LaMgGeSi [I41/amd], interstitial Se by r²SCAN => Se binding energy (one added atom) 1.19 eV, volume occupied by a single inserted Se atom 24.2 Å3, difference in total cell magnetic moment (with minus without one interstitial Se atom) 0.00 Bohr magnetons
V<sub>12</sub>Al<sub>3</sub>C<sub>8</sub> [No. 193], Se interstitial defect by r²SCAN => Se binding energy (one added atom) -3.54 eV, volume occupied by a single inserted Se atom 18.1 Å3, difference in total cell magnetic moment (with minus without one interstitial Se atom) 0.00 Bohr magnetons
Zr<sub>8</sub>C<sub>3</sub>N<sub>2</sub> [No. 12], Se interstitial defect by r²SCAN => Se binding energy (one added atom) 1.52 eV, volume occupied by a single inserted Se atom 17.3 Å3, difference in total cell magnetic moment (with minus without one interstitial Se atom) 0.00 Bohr magnetons
In2Te [P-3m1], interstitial Se by r²SCAN+rVV10 (remark: with the framework broken) => Se binding energy (one added atom) -0.17 eV
Ti2InN [P63/mmc], interstitial Se by r²SCAN (remark: with one N atom pushed out of its site, with the framework broken) => Se binding energy (one added atom) -3.91 eV
Sc<sub>3</sub>Ge<sub>2</sub> [No. 127], Se interstitial defect by r²SCAN => Se binding energy (one added atom) 1.85 eV, volume occupied by a single inserted Se atom 16.1 Å3, difference in total cell magnetic moment (with minus without one interstitial Se atom) 0.78 Bohr magnetons
MgMo<sub>2</sub>O<sub>7</sub> [No. 14], Se interstitial defect by r²SCAN => Se binding energy (one added atom) -1.58 eV, volume occupied by a single inserted Se atom 15.5 Å3, difference in total cell magnetic moment (with minus without one interstitial Se atom) 0.00 Bohr magnetons
Nb<sub>4</sub>O<sub>5</sub> [No. 137], Se interstitial defect by r²SCAN (remark: may include the filling of a band, with the framework broken) => Se binding energy (one added atom) -2.91 eV